According to GGA-PBEsol, Ag4Ge (space group P4/nbm) has a reflectance at 589 nm of 65.97 % and an extinction coefficient at 193 nm of 1.539.
At the MS1 level, Zr2Ta2FeCo (space group No. 90) shows a formation energy of -0.10 eV/atom.
At the BEEF-vdW level, C5H3I2N (space group No. 42) shows a shear modulus (Hill average) of 2.60 GPa, a Young's modulus (Hill average) of 6.84 GPa and a Poisson's ratio (Hill average) of 0.317.
According to mTASK, C6H12N2S4 (space group No. 2) (remark: doubtful) has a hole mass (harmonic mean over directions) of 2.969 m_e.
At the HSE12s+SOC level, V5W2 (space group No. 166) (on the lattice of Ta5W2) shows a density of states within about 0.2 eV of the Fermi level of 0.921 states/eV per atom.
According to OFR2, Pt5SnSb (space group No. 123) has a computed band gap of 0.00 eV.
At the r²SCAN level, Cs4RbKAs2 (space group No. 189) shows a volume of 45.5 Å³/atom.
According to PET-MAD-S 1.6 (machine-learned potential), TaC2 (space group No. 191) (remark: doubtful: it relaxed to a cell whose proportions differ from the given one's by over 8%) has a volume of 8.5 Å³/atom.
At the GGA-PBEsol level, Fe4NiGa2 (space group No. 166) (-0.75% biaxial strain in the (0001) plane) shows a lattice constant a of 3.976 Å, a lattice constant c of 17.62 Å, a density of 8.705 g/cm³, a mean distance to the nearest neighbour of 2.419 Å, a shortest distance from Fe to its first shell of neighbours of 2.372 Å and a longest distance from Fe to its first shell of neighbours of 2.887 Å.
According to optB88-vdW, Hf3ZrS5Te3 (space group No. 156) has a formation energy of -1.49 eV/atom.
At the HISS level, MnIrPt6 (space group No. 139) (-1.2% biaxial strain in the (001) plane) shows a magnetic moment of 0.29 μB/atom.
According to DFT-LDA, AgFe2SbTe4 (space group Fmm2) (remark: not the ground state) has a density of states within about 0.4 eV of the Fermi level of 1.142 states/eV per atom, a spin polarisation near the Fermi level of -58.29 % and a largest spin moment on one atom of 2.849 μB.